First-principles data

Q: What does r²SCAN + transition-state theory with a kT/h prefactor give for a Si dangling bond (backed by three Si, a model of the Pb1 centre) near the interface of SiO2/Si(001) interface (model 2) (1.1 Å into the Si from interface 2, total charge +1, reaction: Si-H → H in one of that atom's back bonds) (remark: one path at one site in one model; the same calculation in HSE06 missed its lab check)?
A: The zero-point-corrected log10 of the reverse reaction rate in s⁻¹ at 125 °C is 8.7 and the zero-point-corrected log10 of the reverse reaction rate in s⁻¹ at 400 °C is 10.7.

Task: estimate the r²SCAN+rVV10 + transition-state theory with a kT/h prefactor result for a Ge-centred dangling bond with Si₂Ge back-bonds near the SiO2/Si0.5Ge0.5(001) interface with Si0.5Ge0.5 at its own relaxed lattice constant (0.5 Å into the Si0.5Ge0.5 from interface 2, total charge 0, reaction: Ge-H + NH3 → Ge-NH2 + H2) (remark: one path at one site in one model; an end point may not be fully relaxed; not checked against measurements).
Answer: zero-point-corrected log10 of the reverse reaction rate in s⁻¹ at 125 °C 10.3 and zero-point-corrected log10 of the reverse reaction rate in s⁻¹ at 400 °C 11.6